With r²SCAN, we obtain for La8PdSn2 in #12 a reflectivity (450 nm) of 53 %, a reflectivity (550 nm) of 56 %, a reflectivity (633 nm) of 57 % and a reflectivity (650 nm) of 57 %. Calculations on HfZn6Zr5 in #65 with r²SCAN yield a reflectivity (450 nm) of 53 %, a reflectivity (550 nm) of 58 %, a reflectivity (633 nm) of 56 % and a reflectivity (650 nm) of 55 %. Calculations on Pt7Zn3 in #12 with r²SCAN yield a reflectivity (450 nm) of 62 %, a reflectivity (550 nm) of 62 %, a reflectivity (633 nm) of 63 % and a reflectivity (650 nm) of 63 %. Calculations on Ga2Ni4Zn3 in #12 with r²SCAN yield a reflectivity (450 nm) of 41 %, a reflectivity (550 nm) of 47 %, a reflectivity (633 nm) of 53 % and a reflectivity (650 nm) of 55 %.